Within DFT-r2SCAN, NaAgTiF6 [P312] is found to have a mean atomic volume of 14.6 A^3/atom.
Within DFT-r2SCAN, CaAu3Ga2 [Cmmm] is found to have a mean atomic volume of 19.4 A^3/atom.
AuCaGe2Ni [I-4m2] was studied in DFT-r2SCAN, where its mean atomic volume equals 18.4 A^3/atom.
Ti5Ir [Cmmm] was studied in DFT-PBEsol, where its mean atomic volume equals 15.7 A^3/atom.
Within DFT-HSE06, Ga2MgSrZn [I-4m2] (at 4 GPa) is found to have a mean atomic volume of 20.9 A^3/atom.
CdHg4S3Te2 [Cm] was studied in optB88-vdW, where its mean atomic volume equals 30.3 A^3/atom.
HgZnTe2 [I-42d] was studied in DFT-PBEsol, where its mean atomic volume equals 30.9 A^3/atom.
AcKSe2 [R-3m] was studied in optB88-vdW, where its mean atomic volume equals 34.2 A^3/atom.
pyrochlore lutetium titanate (at 3 GPa) was studied in r²SCAN+D3(BJ)+SOC, where its mean atomic volume equals 11.1 A^3/atom.
Within DFT-PBEsol, C4GeSi3Sn2 [I-4m2] is found to have a mean atomic volume of 14.2 A^3/atom.
IrNi2RuSi8 [P4/mmm] was studied in PET-OMat-S (machine-learned potential), where its mean atomic volume equals 14.4 A^3/atom.
RuPtAl2 [P4/mmm] was studied in r²SCAN+SOC, where its mean atomic volume equals 13.6 A^3/atom.